{"formula": "MgZnSSe", "sg": "P2/m, monoclinic", "case": "at 3 GPa", "xc": "DFT (r2SCAN)", "cell volume per atom [Å3/atom]": 17.6}
{"formula": "Fe9O10", "sg": "P-1, triclinic", "xc": "vdW-DF-C09", "remark": "not the ground state", "magnetic moment per atom [μ_B/atom]": 1.99}
{"formula": "ZrRuCoMg", "sg": "F-43m, cubic", "xc": "MACE-MPA-0 (machine-learned potential)", "longitudinal wave velocity of the polycrystalline aggregate [km s⁻¹]": 5.403, "transverse sound velocity v_t of the polycrystalline aggregate [km s⁻¹]": 2.873, "elastic Debye temperature θ_D [K]": 381.5}
{"formula": "SrAgSn", "sg": "P-6m2, hexagonal", "xc": "hybrid DFT (HSE06)", "cell volume per atom [Å3/atom]": 27.7}